DFT results

When Pt2PdSi2 (space group P4/mbm, no. 127) is calculated with r²SCAN, the volumetric mass density is 12.75 g/cc, the average nearest-neighbour interatomic distance is 2.532 Å, the unit-cell parameter a is 6.864 Å, the lattice parameter c is 3.056 Å and the mean bond length between the Pt site and its 13 nearest neighbours is 2.788 Å.

We ran r²SCAN on AuAgPd6In4 (space group P3m1, no. 156) and found that its volumetric mass density is 11.30 g/cc, its average nearest-neighbour interatomic distance is 2.739 Å, its unit-cell parameter a is 4.553 Å, its lattice parameter c is 11.48 Å and its Pd-site bond distance averaged over the first neighbor shell is 2.956 Å.

We ran r²SCAN on TaMo2S4 (space group C2/m, no. 12) and found that its volumetric mass density is 7.132 g/cc, its average nearest-neighbour interatomic distance is 2.423 Å, its unit-cell parameter a is 13.37 Å, its lattice constant b is 3.156 Å, its lattice parameter c is 6.022 Å and its lattice angle β of the conventional cell is 113.4 degrees.

Experimentally, Ar (fcc, Fm-3m) has a density of 1.771 g/cm³ (0 K). We ran HSE06+D3 on hcp Ar (space group P6_3/mmc, no. 194) and found that its volumetric mass density is 1.562 g/cc.